[HSE06 on r²SCAN geometries] non-crystalline InGaZnO4 formed by cooling at 3 kelvin per picosecond, 24 Ga atoms, defect-free, quenched sample 2 (remark: such values missed their lab check; a learned potential made the glass): mean absolute ⁷¹Ga NQCC (C_Q) over all Ga nuclei = 18.2 MHz, ⟨abs(C_Q)⟩ of ⁷¹Ga over the 21 sites with 4 Ga–O bonds each = 17.8 MHz, ⟨abs(C_Q)⟩ of ⁷¹Ga over the 3 sites with 5 Ga–O bonds each = 20.8 MHz
[r²SCAN ΔSCF on r²SCAN+rVV10 geometries] α-cristobalite SiO2(101) with 4.9 single silanols per nm², surface O atom (bonded to H and Si, and to Hf of the adsorbate; 0.2 Å below the adsorbate-free surface's top heavy atom) beside the adsorbed product of the step Al-O-H* + HfCl4 → Al-O-HfCl3* + HCl (earlier: AlMe3 monomer binds at O-H and loses Me as CH4, then H2O replaces the grafted group's Me with OH, releasing CH4 (twice)), coverage 0.61 per nm² (remark: its lab check passed, but had no case like this; the product may have lower forms): O 1s XPS binding energy referred to the vacuum level of the surface before adsorption and calibrated to a single measured peak = 539.60 eV, ΔBE(O 1s) vs. the substrate peak = 1.63 eV, initial-state part of BE(O 1s) − BE(substrate O 1s) = 1.66 eV, final-state component of the O 1s CLS (referenced to the substrate line) = -0.03 eV